First-principles data

According to DFT-r2SCAN, AuThSi in P-6m2 has an average QTAIM charge of Th of 1.92 e, an average QTAIM charge of Au of -1.68 e and an average QTAIM charge of Si of -0.24 e.
According to r2SCAN+U+rVV10, MnIrBr6 in P-31m has an average QTAIM charge of Mn of 1.37 e, an average QTAIM charge of Ir of 0.74 e and an average QTAIM charge of Br of -0.35 e.
According to DFT-r2SCAN, Ti5As3 in Pnma has an average QTAIM charge of Ti of 1.08 e and an average QTAIM charge of As of -1.81 e.
At the DFT-r2SCAN level, Rh2Sr3 in Cmmm shows an average QTAIM charge of Rh of -1.37 e.